Simulation summary

| formula | symmetry | functional | result |
|---|---|---|---|
| Ca6Pd3Cu | P21/m | DFT (r2SCAN) | average QTAIM charge of Ca 1.26 e; average QTAIM charge of Pd -2.00 e; average QTAIM charge of Cu -1.52 e |
| Cd2SiTe4 | I-42m | r²SCAN+rVV10 | ΔE(VB1–VB2) 0.00 eV |